{"formula": "Ca-Zn-Al compound Ca₄ZnAl", "sg": "P4/mmm", "case": "(110)-oriented surface, 5.2 Å thick film", "xc": "LDA", "theoretical band-gap energy [eV]": 0.00}